Calculations on the phosphorus-zirconium pair (P_Si–Zr_Si) in low quartz (SiO2) (charge 0, spin 1/2, about C1 symmetry, nucleus: P with 4 O at 1.58 to 1.73 Å, part of the defect and with the most spin) with DD-PBE0 on HSE06 geometries (remark: this charge is never the stable one) yield a local spin population from Voronoi analysis of 0.565 electrons.

With B3LYP-D4/C-PCM, we obtain for the second transition state in the aqueous cleavage of the Si-O bond of Si(OH)3-OGe(OH)3 (a cluster model of SiGe's oxide) by two HF (3 further explicit waters, etchant at 1 mol/L, its parts already together, associative path; at this point: Si-O breaks and H transfer) a Si–O_LG distance (LG: leaving group) of 2.308 angstrom and an absolute value of the imaginary frequency of 124 1/cm.

Calculations on TS2 for HF2⁻-mediated Si–C bond cleavage of Si(OH)3–CH3 in water, a cluster model of a low-k organosilicate (no further explicit waters, etchant at 1 mol/L, associative path; at this point: Si-C breaks and H transfer) with B3LYP-D4/C-PCM yield a Si–C_LG distance (LG: leaving group) of 2.288 angstrom and an absolute value of the imaginary frequency of 976 1/cm.

Calculations on a Zn atom (bonded to 4 O; 3.45 Å from the defect) at an O vacancy (charge 0; the missing O was bonded to 1 In, 1 Ga and 1 Zn; nearest metals In at 2.3 Å, Zn at 2.3 Å, Ga at 2.6 Å, Ga at 2.6 Å and Zn at 3.2 Å) in amorphous In-Ga-Zn oxide (In:Ga:Zn = 1:4:1) with LAK on r2SCAN geometries (remark: such values missed their lab check; a learned potential made the glass; it may ionize in a larger cell; includes a lasting rearrangement of the glass) yield a ⁶⁷Zn quadrupolar coupling constant C_Q of -5.3 MHz.

With r2SCAN, we obtain for PtAl2 in Fm-3m, No. 225 (fluorite structure, (111)[11-2] shear, other stress components relaxed) a ρv² of the slowest elastic wave under 14% shear strain of 4.0 GPa.

With LAK on r2SCAN geometries, we obtain for an O atom (bonded to 2 In and 2 Zn; 3.70 Å from the defect) at an O vacancy (charge +2; the missing O was bonded to 2 In and 2 Zn; nearest metals In at 2.1 Å, Zn at 2.4 Å, In at 2.5 Å, Zn at 2.7 Å and Zn at 2.9 Å) in amorphous In-Ga-Zn oxide (In:Ga:Zn = 5:1:3) (remark: such values missed their lab check; a learned potential made the glass; includes a lasting rearrangement of the glass) an oxygen-17 quadrupolar coupling C_Q of 1.46 MHz.

Calculations on a Zn atom (with a share of the trapped electrons; neighbours O at 2.02, 2.04 and 2.08 Å; nearest metal Ga at 2.56 Å; 1.73 Å from the defect) at an O vacancy (charge 0; the missing O was bonded to 1 Ga and 2 Zn; nearest metals Ga at 1.5 Å, Zn at 1.7 Å, Zn at 2.2 Å, Zn at 3.1 Å and Zn at 3.2 Å) in a-In–Ga–Zn–O with cation ratio In:Ga:Zn = 1:1:4 with r2SCAN ΔSCF (remark: not checked against measurements; a learned potential made the glass) yield a ΔBE(Zn 2p) relative to the Zn mean in the defect-free film of 0.15 eV.

With transition-state theory on r2SCAN+rVV10, we obtain for the etch step (*N)3Si(NH2) + HCl(g) → (*N)3SiCl + NH3(g) (HCl replacing NH2) on NH2/NH-terminated β-Si3N4(10-10) (4.5 NH2/nm², 4.5 NH/nm²) (supercell cross-section 1.32 nm²) (remark: this method missed its lab check on barriers; a higher saddle may lie on the way; a lower path may exist; a proton is already shared or passed in the adsorbed state; the saddle covers only a later part of the step) a log10 of the elementary-step rate constant in s⁻¹ from the adsorbed state at T = 25 °C of -11.2, a log10 of the elementary-step rate constant in s⁻¹ from the adsorbed state at T = 250 °C of -1.0 and a log10 of the elementary-step rate constant in s⁻¹ from the adsorbed state at T = 600 °C of 4.4.

With binary-encounter-Bethe (BEB) theory on G0W0 levels//ωB97X-D3(BJ), we obtain for gaseous AlMeCl2 (name: dichloro(methyl)aluminium) (remark: not checked against measurements) an electron-impact total ionization cross section (TICS) at 100 eV of 12.0 Å², an electron-impact total ionization cross section (TICS) at 200 eV of 9.17 Å², an electron-impact total ionization cross section (TICS) at 500 eV of 5.20 Å² and an electron-impact total ionization cross section (TICS) at 1000 eV of 3.11 Å².

With HSE06 ΔSCF on r2SCAN+rVV10 geometries, we obtain for an N atom (bonded to H and 2 C; donating an H bond to O) of intact adsorbed pyrrole on hydroxylated monoclinic ZrO2 (-111) facet with 4.5 μ-OH groups per nm² (at a coverage of 0.75/nm²) (remark: its lab check passed, but had no case like this) a N 1s core ionization energy (relative to the vacuum level of the surface with no adsorbate, calibrated using one experimental peak) of 404.83 eV.

Calculations on the product complex of the gas-phase protolysis TaCp(CO)4 + N2H4 → Ta(NH2NH)(CO)4 + CpH (singlet) with r2SCAN-D4//ωB97X-D3(BJ) (remark: not checked against measurements) yield a H_rel (298 K, separated reactants as zero) of 79.8 kJ mol⁻¹.

With HSE06 on r2SCAN geometries, we obtain for In_Zn substitutional defect at a 30° Shockley partial with Zn core in ZnSe in F-43m, No. 216 (Burgers vector 1/6⟨112⟩, line along ⟨110⟩, glide plane (111), core structure: glide set, unreconstructed, one defect per 16.0 Å of line) (remark: not checked against measurements) an equilibrium charge state q at the dislocation core for E_F = E_VBM + E_g/2 of -1 e and a lowest-formation-energy charge state in the bulk crystal, E_F at midgap of 1 e.

Calculations on the reaction Rh(CH2CHCH2)3* → Rh(CH2CHCH2)2(CH2CHCH)* + H* on Rh(111) with rev-vdW-DF2 (remark: this method missed its lab check; the barrier may be far too high, as the path may not begin at the reactant's lowest pose; it probably has a faster way to split) yield a forward barrier E_a,fwd, referenced to the adsorbed reactant of 1.13 eV.

With RPBE//rev-vdW-DF2, we obtain for HfSi2(s) formation via HfBr4(g) + 4 SiH2Cl2(g) → HfSi2(s) + 2 SiBr2(g) + 8 HCl(g) (remark: this method missed its lab check, putting depositions too far uphill) a ΔE_el for the reaction of 9.35 eV, a reaction free energy at 200 °C with each gas at 1 bar of 6.06 eV, a reaction free energy at 300 °C with each gas at 1 bar of 5.42 eV and a reaction free energy at 400 °C with each gas at 1 bar of 4.77 eV.

With HSE06 ΔSCF on r2SCAN geometries, we obtain for a Zn atom (neighbours O at 1.89, 2.04 and 2.06 Å; H at 1.66 Å; nearest metal Zn at 2.68 Å; 1.66 Å from the defect) at an O vacancy holding one H (charge +1; as H on metal; the missing O was bonded to 4 Zn; nearest metals Zn at 2.0 Å, Zn at 2.0 Å, Zn at 2.9 Å, Zn at 2.9 Å and Zn at 3.3 Å) in amorphous In-Ga-Zn oxide (In:Ga:Zn = 1:3:6) (remark: not checked against measurements; a learned potential made the glass; without the cell's charged background, about 0.2 eV higher per unit of positive charge) a ΔBE(Zn 2p) relative to the Zn mean in the defect-free film of 0.69 eV.

Calculations on an isolated As adatom on the bare GaAs(110) surface with PBEsol (remark: not checked against measurements) yield an E_ads (vs. isolated atom, negative = bound) of -2.287 eV.

Calculations on polar orthorhombic (Pca21) ZrO2 with La on 6.25% of the cation sites, Sc on 6.25% of the cation sites and compensating vacancies on 3.12% of the O sites (stress-free, one quasi-random Zr28La2Sc2O62 cell, uniform polarization reversal through the tetragonal structure) with r2SCAN+rVV10 (remark: not checked against measurements; a more distorted form of the stress-free polar phase is lower; the tetragonal structure is distorted; the reversed state isn't stable) yield a barrier to reach the tetragonal phase of 24.1 meV per formula unit.

With LDA on r2SCAN+rVV10 geometries, we obtain for a shorted capacitor of wurtzite Ga0.67Sc0.33N (0001) between Re(0001) electrodes (8 cation planes thick, ordered alloy with zigzag chains of the rarer cation, hcp Re strained to fit the film, single domain) (remark: the same calculation in HSE06 missed its lab check; an interface reacted) an electron SBH at the interface on the tail side of the polarization vector of 1.37 eV, an electron barrier height for polarization directed toward the interface of 1.49 eV, a hole barrier height for polarization directed away from the interface of 1.68 eV and a p-type SBH (polarization into the interface) of 1.56 eV.

With HSE06-D3(BJ), we obtain for the band of the bend of OH bonded to Al (mixed with the Al-O stretch of OH bonded to Al; 4 modes per cell) at the reacting site before the step O-H* + HfCl4 → O-HfCl3* + HCl on OH/H-terminated AlN(10-10) (one OH on each surface Al, one H on each surface N) (supercell cross-section 0.9 nm²) an intensity-weighted ⟨ν̃_harm⟩ of 848 1/cm.

With r2SCAN+rVV10, we obtain for the reaction O-H* + TiCl4 → O-TiCl3* + HCl (first ligand exchange) on hydroxylated cubic bixbyite Y2O3(111) with 3.1 bridging OH groups per nm² (periodic surface cell, 1.94 nm²) (remark: this method missed its lab check on barriers; a lower path may exist) a surface reaction barrier from the adsorbed reactant, E_act of 0.83 eV, a ΔE‡ measured from the infinitely separated reactants of -2.37 eV and a reverse barrier from the adsorbed products of 0.01 eV.

With r2SCAN+rVV10, we obtain for an O atom (in C8H21HfO4; bonded to H, C and Hf) of reacted Hf(OEt)4 (turned into C8H21HfO4 (with H from the slab, on Ru)) on H/Ru(0001) (1 ML, fcc hollow) (at a coverage of 0.63/nm²) (remark: other products may be lower) a bond distance R(O–H) of 0.97 angstrom, a bond distance R(O–C) of 1.45 angstrom, a bond distance R(O–Hf) of 2.33 angstrom and a Δz above the uppermost heavy atom of the adsorbate-free surface of 2.9 angstrom.

With HSE06, we obtain for one extra H2O molecule (intact or dissociated into two OH groups) in low-density a-InGaZnO4 (5.53 g/cm³) (Fermi level at E_C, referenced to water vapour) (remark: a learned potential made the glass; not checked against measurements, and a related check on crystals missed; without dispersion) a spread (standard deviation) of the formation energy across near-void sites, charge state 0, dissociated into two hydroxyls of 0.34 eV.

Calculations on the Cl dissociation step Mo((CH3)3CN)2Cl2* → Mo((CH3)3CN)2Cl* + Cl* on molybdenum(110) at an Si precoverage of 11.4 nm⁻² (cell cross-section 1.75 nm^2) with harmonic transition-state theory on RPBE//rev-vdW-DF2 (remark: the surface itself rearranges; an adsorbed state may be short-lived; may be too fast, as any rise to the separated fragments isn't counted; the reactant is unbound in this method, so this means little) yield a log10 k_f(200 °C) in s⁻¹ of 10.6, a log10 k_f(300 °C) in s⁻¹ of 11.0 and a log10 k_f(400 °C) in s⁻¹ of 11.3.

With RPBE//r2SCAN+rVV10, we obtain for the reaction In* + N2H4(g) → In(N2H4)* at a top In atom (originally bonded to 6 F) on InF3(01-12) facet (1.17 nm^2 surface supercell) (remark: not checked against measurements) a reaction energy for uptake of the ligand of -0.92 eV.